Simulation summary

| compound | symmetry | system | method | remark | result |
|---|---|---|---|---|---|
| cubic aluminum antimonide | - | Bᵢ defect, with the pure elements as reservoirs | rev-vdW-DF2 with HSE06 band edges | a lower state may be missing; the guest may have taken a host atom's site; not checked against measurements | formation energy with Fermi level in mid gap 3.80 eV; most stable charge with Fermi level in mid gap 1 e |
| LiNbO3-type lithium tantalate | - | Zr_Li defect, with the pure elements as reservoirs | rev-vdW-DF2 with HSE06 band edges | not checked against measurements | formation energy with Fermi level in mid gap -4.07 eV; most stable charge with Fermi level in mid gap 3 e |
| CuAu-I AlGaAs₂ | - | P_Al defect, an ordered alloy, with the pure elements as reservoirs | DFT-HSE06 | not checked against measurements | formation energy with Fermi level in mid gap 3.08 eV; most stable charge with Fermi level in mid gap 1 e; formation energy with Fermi level at valence band top (charge +2) 1.30 eV; formation energy with Fermi level at valence band top (charge +1) 2.16 eV; formation energy with Fermi level at valence band top (charge 0) 3.23 eV |
| zinc blende GeSi | F-43m, no. 216 | Asᵢ defect, with the pure elements as reservoirs | DFT-HSE06 | a lower state may be missing; not checked against measurements | formation energy with Fermi level in mid gap 3.97 eV; most stable charge with Fermi level in mid gap 0.00 e; formation energy with Fermi level at valence band top (charge +1) 3.46 eV; formation energy with Fermi level at valence band top (charge 0) 3.97 eV; formation energy with Fermi level at valence band top (charge -1) 4.75 eV |
| α-Al2O3 | R-3c | interstitial N, with the pure elements as reservoirs | DFT-HSE06 | a lower state may be missing; not checked against measurements | formation energy with Fermi level in mid gap 7.12 eV; most stable charge with Fermi level in mid gap -1 e; formation energy with Fermi level at valence band top (charge +3) 0.11 eV; formation energy with Fermi level at valence band top (charge 0) 7.33 eV; formation energy with Fermi level at valence band top (charge -1) 11.17 eV |
| alpha-beryllium oxide | - | P_Be defect, with the pure elements as reservoirs | rev-vdW-DF2 with HSE06 band edges | not checked against measurements | formation energy with Fermi level in mid gap 9.20 eV; most stable charge with Fermi level in mid gap 1 e |
| c-indium oxide | - | Niᵢ defect, with the pure elements as reservoirs | r2SCAN with HSE06 band edges | a lower state may be missing; not checked against measurements | formation energy with Fermi level in mid gap -0.18 eV; most stable charge with Fermi level in mid gap 2 e |
| alpha-gallium oxide | R-3c, no. 167 | As_O defect, with the pure elements as reservoirs | rev-vdW-DF2 with HSE06 band edges | an unsure finite-size correction; not checked against measurements | formation energy with Fermi level in mid gap 5.83 eV; most stable charge with Fermi level in mid gap 5 e |
| MgO | Fm-3m | Be on Mg's site, with the pure elements as reservoirs | r2SCAN with HSE06 band edges | not checked against measurements | formation energy with Fermi level in mid gap 1.73 eV; most stable charge with Fermi level in mid gap 0.00 e |
| zinc-blende InAs | F-43m | Cl on As's site, with the pure elements as reservoirs | r2SCAN+rVV10 with HSE06 band edges | not checked against measurements | formation energy with Fermi level in mid gap -0.85 eV; most stable charge with Fermi level in mid gap 2 e |
| alpha-quartz silica | P3₂21, no. 154 | Sc_Si defect, with the pure elements as reservoirs | rev-vdW-DF2 with HSE06 band edges | not converged with the cell's size; not checked against measurements | formation energy with Fermi level in mid gap 0.07 eV; most stable charge with Fermi level in mid gap -1 e |
| cubic BAs | F-43m | Ge on As's site, with the pure elements as reservoirs | DFT-HSE06 | not checked against measurements | formation energy with Fermi level in mid gap 0.71 eV; most stable charge with Fermi level in mid gap -1 e; formation energy with Fermi level at valence band top (charge 0) 1.39 eV; formation energy with Fermi level at valence band top (charge -1) 1.62 eV |